First-principles data

| Formula | Method | Remark | Energy barrier for the surface reaction from the adsorbed initial state [eV] |
|---|---|---|---|
| CH2CCHC* dissociation to CHCCHC* + H* over Si-terminated HfSi(210) (lattice constants b < c < a) | r2SCAN+rVV10//rev-vdW-DF2 | the same calculation in rev-vdW-DF2 missed its lab check | 1.47 |